First-principles data

According to DD-PBE0 on HSE06 geometries, a complex of substitutional C on the Al site and substitutional Zn on the Al site in sapphire (aluminum(III) oxide) (charge +1, spin 1/2, about C1 symmetry, nucleus: Al with 6 O at 1.83 to 1.99 Å, 1.83 Å from the atom with the most spin) (remark: the isotropic part lacks core polarization) has an isotropic ²⁷Al hyperfine coupling a of -26.4 MHz and an axial ²⁷Al hyperfine coupling b (A∥ = a + 2b) of 1.40 MHz.
According to HSE06 on r2SCAN geometries, an O atom (bonded to 1 In, 1 Ga and 1 Zn; 3.94 Å from the defect) at interstitial H (charge -1; as a hydroxyl; nearest metals In at 2.6 Å, In at 2.6 Å, Ga at 2.7 Å, Ga at 2.8 Å and Ga at 3.0 Å) in amorphous oxide with a metal composition of In:Ga:Zn = 1:2:1 (remark: such values missed their lab check; a learned potential made the glass; metals trap two of the electrons, and in HSE06 such forms are almost never as stable as charge +1; includes a lasting rearrangement of the glass) has a quadrupole coupling C_Q of ¹⁷O of -4.85 MHz.